Calculated properties

1. A-type O3Y2, Ag(Y), 1 in 12: HSE06 computed max. energy gap near EF 3.890 eV, computed energy gap between occupied and unoccupied states 1.663 eV, total magnetic moment per cell 2 μ_B, largest atomic spin magnetic moment 0.601 μ_B; vs experiment: undoped O3Y2 (Ia-3): band gap 5.6 eV (approximate value)
2. CdMg4Se6Zn [P2/m, #10], V(Se)^{0} (site 4 of 4), 24-atom cell: HSE06 (remark: doubtful) computed max. energy gap near EF 0.513 eV